Formula & Symmetry & Case & Method & Remark & Result \\
\hline
freestanding (101)-oriented rutile SnO$_2$ (P42/mnm) film 6 cation layers thick & - & after adsorption of 1 NH$_3$ per 27 Å² on each of the two surfaces & r²SCAN+rVV10 & not checked against measurements & diagonal component of the surface stress tensor along the 4.75 Å cell edge (tension positive) 1.81 N/m; diagonal component of the surface stress tensor perpendicular to the 4.75 Å lattice vector (tension taken as positive) 1.46 N/m; absolute off-diagonal component of the surface stress tensor, with one axis along the 4.75 Å cell edge 0.00 N/m \\
H_i in a supercell of m-ZrO$_2$(010) between TiN(001) electrode slabs with an added 5.5 O per nm² & - & 3.3 Å deep in the electrode from interface 1, areal density 9.2×10¹³ cm⁻² & LAK & one site in one model; only metastable here & atoms-in-molecules (AIM) net charge on the hydrogen atom -0.44 e \\
(110) surface of molybdenum carrying 0.9 Cl per nm² on the terrace & - & etch step *Mo + *Cl → MoCl(g) (the Mo is an adatom, and takes Cl from the terrace), 1.12 nm² surface cell & r²SCAN+rVV10 & the open-shell product is less sure & ZPE correction to the reaction energy with products fully separated -0.05 eV \\
Ta-doped (20$\bar{2}$1)[1$\bar{2}$10] symmetric tilt GB in hcp Ru & - & substitutional at a Ru site 2.2 Å from the GB plane, one solute per 0.72 nm² & r²SCAN & this method missed its lab check & energy change on moving the solute from a substitutional site in bulk Ru to the segregation site -0.08 eV \\
single gas-phase pair of neutral Cr and Zn atoms & - & lowest electronic state found, head-on collision, vs. center-of-mass energy & scalar-relativistic MP2 & not checked against measurements; less sure, as one determinant describes the pair poorly & closest-approach distance at 30 eV 1.258 angstrom \\
gas-phase reaction Ti(OMe)4(C2H4) → Ti(OMe)4 + C2H4 & - & - & r²SCAN-D4//PBE0-D3(BJ) & not checked against measurements; a ligand is only loosely held & BDE at 298 K 8.9 kJ mol⁻¹ \\
interstitial Ti inside the layer in free-standing monolayer 1T-PtSe2 & - & - & rev-vdW-DF2 & such values missed their lab check & trap level E$_t$ − E$_v$ (1+/2+) -0.62 eV; trap depth E$_c$ − E$_t$ (1+/2+) 1.92 eV; ε(+2/+1) vs. vacuum -6.48 eV; trap level E$_t$ − E$_v$ (0/1+) 0.15 eV; trap depth E$_c$ − E$_t$ (0/1+) 1.16 eV; ε(+1/0) vs. vacuum -5.71 eV \\
the gas-phase ion-pair formation e⁻ + CoH(CO)3 → CoH(CO)2⁻ + CO⁺ + e⁻ & - & - & CCSD(T)//ωB97X-D3(BJ) & not checked against measurements; some of this molecule's thresholds have a large triples correction; spin-contaminated & minimum energy thermochemically required for the reaction at 0 K 14.41 eV \\
InGaZnO$_4$ in the amorphous state & - & O atom (bonded to 1 In, 1 Ga and 2 Zn; 3.08 Å from the defect) at interstitial H (charge -1; as a hydroxyl; nearest metals Ga at 2.4 Å, Zn at 2.6 Å, In at 2.8 Å, Ga at 3.1 Å and Zn at 3.3 Å) & HSE06 on r²SCAN geometries & such values missed their lab check; a learned potential made the glass; metals trap two of the electrons, and in HSE06 such forms are almost never as stable as charge +1; includes a lasting rearrangement of the glass & C_Q(¹⁷O) -4.02 MHz \\
gas-phase reaction Pb(OEt)2 → Pb(OEt) + OEt & - & - & a collision-limit estimate on ωB97M-V//PBE0-D3(BJ) & not checked against measurements & log10 of the upper limit to the high-pressure-limit rate constant (s⁻¹) at 200 °C -9.6; log10 of the upper limit to the high-pressure-limit rate constant (s⁻¹) at 300 °C -4.4; log10 of the upper limit to the high-pressure-limit rate constant (s⁻¹) at 400 °C -0.8 \\
HfZrO$_4$ & Pc & Co substituting for Hf ($\mathrm{Co_{Hf}}$), alloy with ordered site occupancies, energetically preferred defect structure taken separately for each charge & DD-r²SCAN & the supercell may bias an open shell's anisotropy; not checked against measurements & lowest principal value of the defect elastic dipole, q = -3, Fermi energy at the valence-band maximum (expansion positive) 2.0 eV; elastic dipole tensor, middle principal component, q = -3, E$_F$ at VBM, positive if the defect expands the lattice 10.9 eV; highest principal component of the elastic dipole tensor, P$_{max}$ (charge state -3, Fermi level at the valence band maximum, positive for expansion of the host) 14.5 eV \\
gaseous ZrCl3(NMe2) & - & name: trichloro(dimethylamido)zirconium & ωB97M-V//ωB97X-D3(BJ) & not checked against measurements; a structure keeps a stray imaginary mode & adiabatic IP 8.55 eV \\
α-quartz SiO$_2$ & P3$_2$21 & N substituting for O ($\mathrm{N_{O}}$), in the q = -1 charge state & r²SCAN & such values missed their lab check; the frozen core may make Si's shifts 10 to 20% too large & mean initial-state Si 2p binding energy shift of 2 atoms at 1.6 Å from the defect centre, relative to the pristine crystal -2.20 eV; Si 2p binding energy shift from the defect-free crystal in the initial-state approximation, for one atom 3.4 Å from the defect centre (lower value of 2 site types at this distance) -0.93 eV; initial-state ΔE$_B$(Si 2p) w.r.t. perfect crystal (one atom at r = 3.4 Å from defect center, higher-valued of 2 site types at this r) -0.74 eV; initial-state ΔBE(Si 2p) vs. defect-free crystal (single atom at r = 3.5 Å from defect center) -0.92 eV \\
Al(CH$_3$)$_3$F* → Al(CH$_3$)$_3$* + F* on Al/Rh-terminated RhAl(110) & - & - & harmonic transition-state theory on rev-vdW-DF2 & this method missed its lab check on barriers; only an estimate, as no saddle converged & log10 k$_f$(200 °C) in s⁻¹ 10.4; log10 k$_f$(300 °C) in s⁻¹ 10.6; log10 k$_f$(400 °C) in s⁻¹ 10.7; log10 of the reverse rate constant in s⁻¹ at 300 °C, per site at unit coverages 11.1 \\
AlH2Cl adsorbed on Al-terminated γ-TiAl(110) & - & - & r²SCAN+rVV10//rev-vdW-DF2 & the same calculation in rev-vdW-DF2 missed its lab check; a bond is so stretched that an adsorbate may be little more than its pieces; the slab's lower magnetic state isn't used & adsorption energy E$_{ads}$ (negative = bound) -2.36 eV; reaction energy of formation from solid aluminum, gaseous HCl and gaseous H$_2$ -2.46 eV \\
gas-phase reaction Si(CH3)3(N(C(CH3)(NCH(CH3)2))(CH(CH3)2)) → CH3CH(CH3)NC(CH3)NC(CH3)CH3 + SiH(CH3)3 & - & - & PBE0-D3(BJ) & not checked against measurements & Δ$_r$H(298 K) 130.5 kJ mol⁻¹; ΔS at 298 K and 1 bar 202 J/(mol K) \\
cuprite (Cu$_2$O) & - & Cr substituting for Cu ($\mathrm{Cr_{Cu}}$) & DD-RSH-CAM & this charge state isn't settled & nearest-neighbour distance d$_{NN}$ of Cr (neighbour: O), charge +3 1.94 angstrom; Cr dopant offset from the lattice site at q = +3 0.04 angstrom; nearest-neighbour distance d$_{NN}$ of Cr (neighbour: O), charge +1 1.93 angstrom; Cr dopant offset from the lattice site at q = +1 0.00 angstrom; nearest-neighbour distance d$_{NN}$ of Cr (neighbour: O), charge 0 1.93 angstrom; Cr dopant offset from the lattice site at q = 0 0.00 angstrom \\
clean Rh(111) surface & - & surface Rh atom (bonded to 9 Rh, and to Cl and Nb of the adsorbate; 0.1 Å above the adsorbate-free surface's top heavy atom; one of 2 alike) beside reacted NbCl5 (split into Cl4Nb (on Rh) and Cl (on Rh)), θ = 1.01 nm⁻² & RPBE ΔSCF on r²SCAN+rVV10 geometries & its lab check passed, but had no case like this; other products may be lower & binding energy of the Rh 3d5/2 photoemission line (zero at the Fermi level, calibrated using one measured line) 306.95 eV; Rh 3d5/2 CLS relative to the substrate component -0.27 eV \\
dipolar dissociation (DD) channel e⁻ + RuCl3 → Cl⁻ + [RuCl2]⁺ + e⁻ (gas phase) & - & - & CCSD(T)//ωB97X-D3(BJ) & not checked against measurements & minimum energy thermochemically required for the reaction at 0 K 8.59 eV \\
Si(111), with one H on each top Si atom & - & etch step (*Si)GeBr3 + H(g) → *Si• + GeHBr3(g) (H• breaking the last Ge-Si back bond, from the Ge side), 1.15 nm² cell & rev-vdW-DF2//r²SCAN+rVV10 & not checked against measurements; its electronic state is in doubt & ΔE$_{rxn}$ (separated reactants → adsorbed products, before desorption) -0.91 eV; E$_{des}$(product) 0.37 eV \\
gas-phase dissociative electron attachment e⁻ + GaMe2(SiH3) → GaMe2⁻ + SiH3 & - & - & r²SCAN-D4//ωB97X-D3(BJ) & not checked against measurements & minimum energy thermochemically required for the reaction at 0 K 1.89 eV \\
interstitial H solute at the [001] Σ5 (310) symmetric tilt grain boundary in C1 NiSi$_2$ & - & 1 solute atom per 0.92 nm² & RPBE & not checked against measurements & energy of the solute at its most stable segregation site minus that at an interstitial site in bulk NiSi$_2$ -1.08 eV \\
gas-phase reaction Cu(thd)2 + HF → CuF(thd) + Hthd & - & thd: 2,2,6,6-tetramethyl-3,5-heptanedionato & transition-state theory on ωB97M-V & not checked against measurements; the saddle lies below the separated products; the barrier from the reactants' complex may be much higher & log10 of the effective first-order rate constant in s⁻¹ for 100 Pa of coreactant at 200 °C 1.9; log10 of the effective first-order rate constant in s⁻¹ for 100 Pa of coreactant at 300 °C 2.1; log10 of the effective first-order rate constant in s⁻¹ for 100 Pa of coreactant at 400 °C 2.3 \\
a-InZnO (In:Zn = 1:5) & - & O atom (bonded to 4 Zn; 3.49 Å from the defect) at an O vacancy (charge 0; the missing O was bonded to 4 Zn; nearest metals Zn at 1.5 Å, Zn at 1.8 Å, Zn at 2.0 Å, Zn at 2.4 Å and Zn at 3.2 Å) & HSE06 on r²SCAN geometries & such values missed their lab check; a learned potential made the glass & C_Q(¹⁷O) 3.26 MHz \\
the gas-phase dissociative ionization e⁻ + GaCl2(NH2) → GaCl(NH2) + Cl⁺ + 2 e⁻ & - & - & B2GP-PLYP-D3(BJ)//ωB97X-D3(BJ) & not checked against measurements & minimum energy thermochemically required for the reaction at 0 K 17.21 eV \\
gas-phase dissociative ionization e⁻ + SnEtCl3 → SnCl3 + C2H5⁺ + 2 e⁻ & - & - & PBE0-D3(BJ)//ωB97X-D3(BJ) & not checked against measurements & minimum energy thermochemically required for the reaction at 0 K 10.82 eV \\
single gas-phase pair of neutral F and Cd atoms & - & lowest electronic state found, head-on collision, vs. center-of-mass energy & scalar-relativistic Hartree-Fock & not checked against measurements & closest-approach distance at 1000 eV 0.477 angstrom; closest-approach distance at 3000 eV 0.3105 angstrom \\
gaseous SiBr(NMe2) & - & name: bromo(dimethylamido)silicon & PBE0-D3(BJ)//ωB97X-D3(BJ) & not checked against measurements & ionisation energy (vertical) 8.79 eV; adiabatic IP 8.32 eV; adiabatic electron affinity E$_{ea}$ 0.51 eV; vertical detachment energy (VDE) of the anion 1.40 eV \\
4H-SiC & P6$_3$mc & interstitial Mo atom ($\mathrm{Mo_{i}}$), spin magnetic moments of 3 and 2 μB in charge states +3 and +2, respectively & HSE06 & the spin is unsure & total mass-weighted distortion ΔQ (+3/+2) 0.95 amu^½ Å; largest single-atom relaxation between charge states +3 and +2 0.07 angstrom \\
clean Cu(111) surface & - & reaction [C6H13S]* + HfCl4 → Cl* + [C6H13S]HfCl3 at a full inhibitor layer of hexanethiol (bound by HexSH → C6H13S* + ½ H2; 6.1 per nm²), surface cell area 1.48 nm², p = 10 Pa & transition-state theory on rev-vdW-DF2//r²SCAN+rVV10 & not checked against measurements; from a constrained structure, not a true saddle; with estimated vibrations & log10 of the forward rate constant from the adsorbed state (s⁻¹) at 250 °C -21.7 \\
gaseous SbH2(SH) & - & name: dihydrido(sulfanyl)antimony & ωB97M-V without VV10//ωB97X-D3(BJ) & not checked against measurements & orientationally averaged static electronic polarizability 10.0 Å3 \\
gaseous GaMe2(dmae) & - & name: (2-dimethylaminoethoxo)dimethylgallium & ωB97X-D3(BJ) & - & Ga partial atomic charge (Hirshfeld) 0.45 e; charge per CH3 ligand (Hirshfeld) -0.19 e; Hirshfeld charge on the 2-dimethylaminoethoxo ligand -0.06 e \\